First-principles data

According to r2SCAN+rVV10, Fr₆AlSb₃ (P2₁/m) has a theoretical density of 6.27 g/cc and an energy relative to the most stable decomposition products of -55 meV atom⁻¹.
According to DFT-HSE06, Ga2Al2Ge3SiSe4 (R3m) has a theoretical Eg of 1.34 eV.